Computed values

Hf₂ZrGeO₈ [Amm2] / SevenNet-l3i5 (machine-learned potential) / formation enthalpy -2.88 eV per atom
Ti3Hf3Al2C4 [P-3m1] / PET-OMat-S (machine-learned potential) / Hill shear modulus 112.7 GPa / Young's modulus E in the Hill approximation 271.7 GPa / second-order elastic constant C11 317.2 GPa / second-order elastic constant C12 82.60 GPa / second-order elastic constant C13 71.70 GPa / second-order elastic constant C33 297.7 GPa
Au₄In₇Bi [Amm2], (100)-plane biaxial strain: +2.4% / DFT-PBE (remark: doubtful) / ΔE vs. the undeformed cell 6.534 meV atom⁻¹
Zn₃InGaO₆ [R3m] / DFT-r2SCAN / theoretical band gap Eg 1.40 eV; vs experimental value: Zn3InGaO6 (amorphous): optical gap = 2.95 eV (298 K, nominal target composition, film Zn content differs, Tauc plot)
Co₂Au₃In₃ [P3m1], uniaxial strain ε = +3% along [0001] / r2SCAN+rVV10 / magnetic moment per atom 0.44 μB per atom
Ni₂GeSi [Pmc2₁], uniaxial strain ε = +1% along [001] / DFT-PBE (remark: doubtful) / ΔE vs. the undeformed cell 0.646 meV atom⁻¹
carbon [R-3] / rSCAN / theoretical band gap Eg 3.60 eV; vs experimental value: C (diamond, Fd-3m): band gap = 5.4 eV (300 K)
Ta₄AlC₃ MAX phase, (0001)-plane biaxial strain: -2.4% / DFT-PBE / density of states within about 0.4 eV of the Fermi energy 0.308 states/eV per atom
Li6FePb2 [P-62m] / DFT-PBE / density of states within about 0.2 eV of the Fermi energy 0.783 states/eV per atom / spin polarization P close to the Fermi level -64.78 % / highest spin magnetic moment among all atomic sites 2.722 μ_B
TiTaCN [R3m] / DFT (LDA) / theoretical band gap Eg 0.00 eV
GaBNAs [P-6m2] / PBE+D4 / frequency of the lowest Γ-point optical mode (negative values denote imaginary frequencies) -133.5 cm-1
TaNbN₂ [Imm2] / DFT-PBEsol / volume per atom 10.7 Å3/atom
RuCo₂Ni [P4/mmm] / DFT-r2SCAN (remark: not the ground state) / magnetic moment per atom 1.15 μB per atom
Sn₃Ge₅ [P3m1] / vdW-DF-cx / volume per atom 27.7 Å3/atom
In₃GaSb₂P₂ [Cmm2] / DFT-r2SCAN / frequency of the lowest Γ-point optical mode (negative values denote imaginary frequencies) 50.93 cm-1
Cr₃TaCN₃ [P3m1], uniaxial strain ε = +1.6% along [0001] / DFT-PBEsol / mean strain normal to the load axis -0.400 %